Calculated properties

## orthorhombic PtLa2Si3 (Imm2)
DFT (r2SCAN) results
heat of formation: -1.0 eV atom⁻¹

## cubic PbCaF6 (Fm-3m), external pressure of 4 GPa
GW (G0W0 from r²SCAN) results
calculated bandgap: 7.9 eV

## tetragonal Cu4HfSc (P4/mmm)
DFT (PBEsol) results
frequency of the lowest Γ-point optical mode (negative values denote imaginary frequencies): 91.31 cm-1
ρ_ph(300 K) in the ab plane: 20.80 μΩ·cm
phonon contribution to the c-axis resistivity at 300 K: 66.08 μΩ·cm
λ_ep: 0.299
electron MFP at 300 K: 7.664 nm

## AgAuSn8 (C222), -1% biaxial strain in the (100) plane
DFT (r2SCAN) results
remark: doubtful
strain energy: 1.598 meV per atom

## tetragonal RhVNb2 (P4/mmm), +4.5% (001) biaxial strain
DFT (PBEsol) results
N(E) within ~0.2 eV of E_F: 0.971 states/eV per atom
mean carrier speed at the Fermi energy: 3.033 10⁵ m/s
strain energy: 56.72 meV per atom
average in-plane stress (tensile positive): 12.32 GPa

## orthorhombic W3V2C5 (Amm2)
PBEsol+DMFT results
highest long-lived on-site d-electron moment in the paramagnetic (PM) phase: 0.173 Bohr magnetons
highest instantaneous on-site magnetic moment of the d electrons: 1.739 Bohr magnetons
quasiparticle mass enhancement: 1.102

## orthorhombic Pd8Nb3Ti (Immm)
PET-MAD-S 1.6 (machine-learned potential) results
max. Γ phonon freq. (computed cell): 243.7 cm-1

## hexagonal PbCd2S3 (P63mc)
hybrid DFT (HSE06) results
calculated direct gap E_g,dir: 2.417 eV